Calculated properties

Compound & Case & Method & Remark & Average oxygen Born charge along a [e] & bb component of the Born effective charge tensor averaged over O sites [e] & Average c-axis Born charge of oxygen [e] \\
\hline
(Ga, Nb) co-doped BaZrO$_3$ perovskite (1 Ga and 1 Nb on Zr sites per 8 f.u.) & most favorable arrangement found, cell and ions relaxed, space group C2/m, referred to pseudo-cubic axes a ≤ b ≤ c & PBEsol on r2SCAN+rVV10 geometries & not checked against measurements; its symmetry isn't settled & -2.92 & -2.92 & -2.92 \\
(110) MgO/ZnO superlattice in the rock-salt structure & 2 and 1 cation planes in turn, stress-free, space group Immm, pseudocubic axes a ≤ b & PBEsol on r2SCAN+rVV10 geometries & not checked against measurements & -2.10 & -2.10 & -2.11 \\